crystal  case  method  absolute out-of-plane displacement from the sheet mid-plane [Å]  Nb Bader charge [e]  minimum Nb–S distance [Å]  minimum Nb–Zr distance [Å]  deformation energy of the sheet [eV]
one Nb atom on a free-standing octahedral (1T) ZrS2 monolayer missing one S atom from the upper face and a nearest S atom from the lower face  TS for passing through the sheet  r2SCAN+rVV10  0.18  0.72  2.44  2.91  1.58